ZrSi₂ (Cmcm, no. 63), native Zr interstitial (Zrᵢ)
functional: r2SCAN meta-GGA
remark: not checked against measurements; a lower path may exist; the path runs obliquely to this direction
migration volume along c: -7.6 Å3
harmonic TST attempt frequency (Vineyard) for hops along c: 70 THz
modulus of the saddle-point imaginary phonon frequency for c-axis migration: 2.6 THz